First-principles data

A Fe-for-Al substitution in D0c Pt3Al (1-in-8 replacement) was studied in N12 (remark: doubtful), where its total magnetization of the cell equals 4.673 μ_B.
Within revTPSS, Cr substituting for W in C14 Be2W in P63/mmc (1 in 12) is found to have a near-Fermi-level density of states (DOS, window half-width ≈ 0.4 eV) of 0.256 states/eV per atom.
Within r²SCAN, a neutral vacant Ba site (9-fold site) in Ba3Ti2S7 in I4/mmm (24-atom simulation cell) is found to have a computed HOMO-LUMO gap of 0.000 eV.
HfSn2SiO8(010) surface in Immm (film thickness 9.8 Å) was studied in r²SCAN, where its ionization potential (IP) equals 6.78 eV.
The (10-10) surface of Cd3SSeTe in P63mc (7.5 Å film) was studied in HSE06, where its computed direct band gap equals 1.795 eV.
Within r2SCAN+SOC, the (11-20) surface of FrZnAs in P-6m2 (8.5 Å film) is found to have an ionization potential (IP) of 3.20 eV.
Within r2SCAN+D3(BJ)-ATM, Ti2WB2(100) surface in P4/mbm (film thickness 9.0 Å) is found to have a near-Fermi-level density of states (DOS, window half-width ≈ 0.2 eV) of 0.542 states/eV per atom.
Within PBEsol, a (110) thin film of YbIr (~12 Å thick, outermost Ir replaced by Ag) (remark: doubtful) is found to have a mean nearest-neighbour distance of 2.805 angstrom, a thickness t measured between outermost atomic centres of 9.464 angstrom and a separation between a replacement atom and the closest atom in the rest of the thin film of 2.850 angstrom.
Within optB88-vdW, a neutral vacant Ge site in Si4GeSn3 in Pmm2 (pure-element reservoirs, 32-atom supercell) (remark: doubtful: it includes the strain energy of another functional's geometry) is found to have a formation energy of 1.35 eV.
Within HISS+SOC, Cs2CdGeTe4(100) surface in I-42m (film thickness 4.5 Å) is found to have a computed band gap E_g of 2.34 eV.
NbPd6Zn in P4/mmm was studied in r²SCAN, where its near-Fermi-level density of states (DOS, window half-width ≈ 0.4 eV) equals 0.435 states/eV per atom.
TiNb2Si2 in P4/mbm was studied in r²SCAN, where its cell volume per atom equals 15.5 Å^3/atom.